DFT results

Crystal & Space group & Functional & Electron effective mass [electron masses] \\
\hline
HfPtS$_4$ & P3m1 & r²SCAN+D3(BJ) & 0.59 \\